Simulation summary

| Crystal | System | Functional | Remark | ¹⁷O NMR quadrupolar coupling parameter C_Q [MHz] |
|---|---|---|---|---|
| amorphous InGaZnO4 (cooled at 270 K/ps) | O atom (bonded to 1 In and 2 Ga; 2.63 Å from the defect) at an O vacancy holding one H (charge +1; as H on metal; the missing O was bonded to 2 In and 1 Zn; nearest metals Zn at 1.9 Å, In at 2.1 Å, In at 2.3 Å, Ga at 3.2 Å and Ga at 3.3 Å) | HSE06 on r²SCAN geometries | such values missed their lab check; a learned potential made the glass | 5.51 |